DFT results

When the Fe-Ni-Pt compound Fe$_4$NiPt$_3$ (space group I4/mmm, no. 139) is calculated with PBEsol+DMFT, the largest long-lived d-shell local moment in the paramagnetic state is 2.463 μB and the largest instantaneous d-shell moment m$_{inst}$ is 2.736 μB.